Computed values

[PBEsol] Pr2TbTaN4 in C2/c: bulk modulus K = 181 GPa
[r2SCAN] LaNb2Al4 in I4/mmm: bulk modulus K = 105 GPa